## trigonal AlGa2SbAs2 in P3m1, -3% [11-20] uniaxial strain, lateral dimensions fixed
DFT-PBE results
⟨d_NN⟩: 2.497 Å
d_min(Sb–first shell): 2.595 Å
maximum first-shell Sb–neighbour separation r_max: 2.665 Å

## SnSi3Ge4 in R3m, -3.6% biaxial strain in the (10-10) plane, other dimensions held
DFT (LDA) results
⟨d_NN⟩: 2.343 Å
d_min(Si–first shell): 2.301 Å
maximum first-shell Si–neighbour separation r_max: 2.380 Å

## rhombohedral AlInZn3O6 in R3m, -3% (0001) biaxial strain, out-of-plane dimension fixed
DFT-PBEsol results
⟨d_NN⟩: 1.919 Å
d_min(Zn–first shell): 1.924 Å
maximum first-shell Zn–neighbour separation r_max: 1.943 Å

## cubic palladium diselenide in Pa-3, +2.4% [001] uniaxial strain, lateral dimensions fixed
rev-vdW-DF2 results
⟨d_NN⟩: 2.511 Å
d_min(Pd–first shell): 2.607 Å
maximum first-shell Pd–neighbour separation r_max: 2.664 Å